DFT results

Crystal & Space group & Case & Method & Volume [Å³/atom] \\
\hline
InB2N2Sb & Cm & - & DFT-LDA & 20 \\
B1 InSe & - & at 1 GPa & PBE+SOC & 26 \\